Calculated properties

Calculations on a N-on-Al antisite defect (N_Al) in 2H-aluminum nitride (charge -2, spin 1, about Cs symmetry, nucleus: Al with 4 N at 1.86 to 1.92 Å, 2.89 Å from the atom with the most spin) with DD-PBE0 on HSE06 geometries yield a quadrupole coupling constant CQ(²⁷Al) of 8.29 MHz and an integrated spin magnetization in the atom's Voronoi volume of 0.033 electrons.
Calculations on a complex of a vacancy on the O sublattice and a vacancy on the Al sublattice (V_O–V_Al) in theta-aluminium oxide (charge +2, spin 3/2, on the Al site with 4 O at a mean 1.77 Å and the O site with 3 Al at a mean 1.83 Å, about Cs symmetry, nucleus: Al with 4 O at 1.76 to 1.79 Å, 5.98 Å from the atom with the most spin, mean of 2 alike) with DD-PBE0 on HSE06 geometries (remark: the ground state is unsure) yield a quadrupole coupling constant CQ(²⁷Al) of -7.24 MHz and an integrated spin magnetization in the atom's Voronoi volume of -0.004 electrons.